Computed values

According to r2SCAN, an O vacancy with Mg in place of Hf beside it near the interface of monoclinic HfO2(001) on amorphous SiO2 (defect depth 0.2 Å from interface 1, host m-HfO<sub>2</sub>) (remark: one site in one model; shallow levels aren't counted; the defect moves or rebonds away from this site; a nearby site is lower; a lower state of another sort isn't counted) has a stable charge q for E<sub>F</sub> at the VBM of monoclinic HfO<sub>2</sub> of 2 e and a stable charge state for a Fermi level at the conduction band bottom of monoclinic HfO<sub>2</sub> of -2 e.